Simulation summary

mTASK gives ZrMo2Se8 [P-3m1] a calculated band gap of 0.57 eV.
DFT (r2SCAN) gives Rh8Cu [I4/mmm] (at 16 GPa) a calculated band gap of 0.00 eV.
hybrid DFT (HSE06) predicts that MgCd2Sc6Al3 [C2/m] has a calculated band gap of 0.00 eV.
hybrid DFT (HSE06) gives lutetium indium bismuth telluride (LuIn₂BiTe₄) [P2/m] (remark: doubtful: so small a gap may close between the k-points) a calculated band gap of 0.02 eV.